UO2Cl, sheet by optB86b-vdW+U+SOC -> E_vac − E_CBM 5.7 eV
CsNiI3 (P63/mmc), (10-10) surface, 6.8 Å film by DFT (r2SCAN) (remark: not the ground state) -> E_vac − E_CBM 3.7 eV